Formula  System  Functional  Remark  Surface stress along the cell's 7.29 Å edge (positive if tensile) [N/m]  Surface stress perpendicular to the cell's 7.29 Å edge (positive if tensile) [N/m]  Magnitude of the shear surface stress along the cell's 7.29 Å edge [N/m]
free-standing (111) slab of monoclinic (P21/c) Hf₀.₅Zr₀.₅O₂ with 3 cation layers  cations ordered in alternating Hf and Zr planes, 4 H₂O per surface, in-plane cell area 49 Å²  r²SCAN+rVV10  not checked against measurements  1.23  -0.62  0.39